{"formula": "Fe5Zn", "sg": "Cmmm, orthorhombic", "case": "(010) face, d_slab = 11.8 Å", "xc": "r²SCAN", "remark": "doubtful: it includes the strain energy of another functional's geometry", "surface energy [J/m2]": 2.65}
{"formula": "TaZnAl2", "sg": "P4/mmm", "case": "neutral Ta-on-Zn antisite, 32-atom cell", "xc": "BEEF-vdW", "density of states within about 0.4 eV of the Fermi level [states/eV per atom]": 0.429}
{"formula": "Y7CoI12", "sg": "R-3, rhombohedral", "case": "neutral iodine vacancy (site 1 of 2), periodic cell with 40 atoms", "xc": "r2SCAN+rVV10", "net spin moment of the cell [μB]": 1, "largest spin moment on one atom [μB]": 0.305}
{"formula": "Sc3MnAl3Si2", "sg": "P-62m, hexagonal", "case": "(10-10) face, d_slab = 22.8 Å", "xc": "SevenNet-0 (machine-learned potential)", "remark": "not the ground state", "surface energy [J/m2]": 1.40}
{"formula": "Zr5RuCo4", "sg": "P4/mmm, tetragonal", "case": "(110) face, d_slab = 6.7 Å", "xc": "HSE06", "net magnetic moment [μB/atom]": 0.32}
{"formula": "SnCoGe", "sg": "F-43m, cubic", "case": "(110) face, d_slab = 14.5 Å", "xc": "HSE06", "work function [eV]": 4.65}
{"formula": "VSnS4", "sg": "P2/c, monoclinic", "xc": "PBEsol+DMFT", "largest lasting moment of a d shell in the paramagnet [μB]": 0.825, "largest instantaneous moment of a d shell [μB]": 1.896}
{"formula": "Hf2AgS4", "sg": "Fd-3m, cubic", "xc": "PET-MAD-S 1.6 (machine-learned potential)", "formation energy [eV/atom]": -1.47}